Calculations on a Se atom occupying a Si lattice site (Se_{Si}) in FeSi-type RuSi with DFT-HSE06 yield a minimum Se–Ru interatomic distance in charge state +2 of 2.36 Å, a displacement of Se from the lattice site in charge state +2 of 0.02 Å, a minimum Se–Ru interatomic distance in charge state +1 of 2.37 Å and a displacement of Se from the lattice site in charge state +1 of 0.02 Å.